Calculated properties

Q: What does DFT-r2SCAN give for an interstitial Co atom (Co_{i}) in 4H-SiC (in the lowest form on its migration path) (remark: not checked against measurements)?
A: The relaxation volume for q = +1, E_F at the VBM is 8.1 Å^3 and the defect relaxation volume in charge state +1 at E_F = E_CBM is 8.5 Å^3.

Q: What does r²SCAN+rVV10 give for an unsupported (0001) slab of corundum-type α-Al2O3 (space group R-3c) containing 8 cation layers (indexed on a 4.8 × 4.8 × 13.0 Å cell, with 1 NH3 taken up on each face per 20 Å² cell) (remark: not checked against measurements)?
A: The cation layer 1 effective coordination number (layers numbered from the surface, mean of top and bottom) is 4.7, the cation layer 2 effective coordination number (layers numbered from the surface, mean of top and bottom) is 5.9, the cation layer 3 effective coordination number (layers numbered from the surface, mean of top and bottom) is 5.8 and the cation layer 4 effective coordination number (layers numbered from the surface, mean of top and bottom) is 5.8.

Task: estimate the CCSD(T)//ωB97X-D3(BJ) result for the gas-phase dissociative ionization e⁻ + styrene → C8H7 (SMILES [CH]=Cc1ccccc1) + H⁺ + 2 e⁻.
Answer: thermodynamic threshold energy at 0 K 18.32 eV

Task: estimate the ωB97M-V/SMD//B3LYP-D4 with no outer waters result for [BiF3(H2O)2] in water (distorted square pyramidal, singlet).
Answer: ε_HOMO -10.998 eV, E_LUMO (possibly a diffuse state) 0.821 eV, ΔE_solv (continuum model) -170.5 kJ/mol and dipole magnitude 11.60 D